Computed values

We ran HSE06 on r2SCAN+rVV10 geometries on Ga-Lu co-doped h-BN-like AlN (4.17% Ga, 4.17% Lu of cation sites), constrained to be planar (stress-free, one quasi-random Al44Ga2Lu2N48 cell) (remark: not checked against measurements) and found that its E$_{VBM}$ − E$_{VBM}$(wurtzite), aligned at the anions is 1.21 eV and its CBM relative to wurtzite CBM (aligned at the anions) is 0.23 eV.
When Sr-doped rocksalt Zn$_{0.67}$Mg$_{0.33}$O with 4.17% of the cation sites substituted (stress-free, one quasi-random Zn30Mg16Sr2O48 cell) is calculated with HSE06 on r2SCAN+rVV10 geometries (remark: not checked against measurements), the E$_{VBM}$ − E$_{VBM}$(wurtzite), aligned at the anions is 0.37 eV and the CBM relative to wurtzite CBM (aligned at the anions) is 0.46 eV.
When Mg-doped layered hexagonal ZnS (4.17% of cation sites, layers held flat) (stress-free, one quasi-random Zn46Mg2S48 cell) is calculated with HSE06 on r2SCAN+rVV10 geometries (remark: not checked against measurements), the E$_{VBM}$ − E$_{VBM}$(wurtzite), aligned at the anions is 0.11 eV and the CBM relative to wurtzite CBM (aligned at the anions) is -0.79 eV.
When zinc blende AlN with Be on 12.5% of the cation sites and Hf on 12.5% of the cation sites (stress-free, one quasi-random Al36Be6Hf6N48 cell) is calculated with HSE06 on r2SCAN+rVV10 geometries (remark: not checked against measurements), the E$_{VBM}$ − E$_{VBM}$(wurtzite), aligned at the anions is -0.39 eV and the CBM relative to wurtzite CBM (aligned at the anions) is -0.38 eV.
When NaCl-type ZnO with Ti on 4.17% of cation sites, compensated by 4.17% cation-site vacancies (stress-free, one quasi-random Zn44Ti2O48 cell) is calculated with HSE06 on r2SCAN+rVV10 geometries (remark: not checked against measurements), the E$_{VBM}$ − E$_{VBM}$(wurtzite), aligned at the anions is -0.10 eV and the CBM relative to wurtzite CBM (aligned at the anions) is 0.31 eV.
We ran HSE06 on r2SCAN+rVV10 geometries on zinc blende BeO doped with 33.3% Zn on the cation sites (stress-free, one quasi-random Be32Zn16O48 cell) (remark: not checked against measurements) and found that its E$_{VBM}$ − E$_{VBM}$(wurtzite), aligned at the anions is -0.09 eV and its CBM relative to wurtzite CBM (aligned at the anions) is -0.14 eV.
When layered hexagonal (held flat) Al0.67Sc0.33N with C on 4.17% of the anion sites and O on 4.17% of the anion sites (stress-free, one quasi-random Al32Sc16C2N44O2 cell) is calculated with HSE06 on r2SCAN+rVV10 geometries (remark: not checked against measurements), the E$_{VBM}$ − E$_{VBM}$(wurtzite), aligned at the anions is 0.92 eV and the CBM relative to wurtzite CBM (aligned at the anions) is -0.41 eV.
When zinc blende BeO (stress-free) is calculated with HSE06 on r2SCAN+rVV10 geometries (remark: not checked against measurements), the E$_{VBM}$ − E$_{VBM}$(wurtzite), aligned at the anions is -0.04 eV and the CBM relative to wurtzite CBM (aligned at the anions) is -0.98 eV.
When layered h-GaN (constrained flat) with 18.8 cat.% Mg and charge-compensating nitrogen vacancies (6.25% of N sites) (stress-free, one quasi-random Ga39Mg9N45 cell) is calculated with HSE06 on r2SCAN+rVV10 geometries (remark: not checked against measurements), the E$_{VBM}$ − E$_{VBM}$(wurtzite), aligned at the anions is 0.40 eV and the CBM relative to wurtzite CBM (aligned at the anions) is -0.90 eV.
We ran HSE06 on r2SCAN+rVV10 geometries on layered hexagonal (held flat) ZnS with Mg on 8.33% of the cation sites (stress-free, one quasi-random Zn44Mg4S48 cell) (remark: not checked against measurements) and found that its E$_{VBM}$ − E$_{VBM}$(wurtzite), aligned at the anions is 0.15 eV and its CBM relative to wurtzite CBM (aligned at the anions) is -0.74 eV.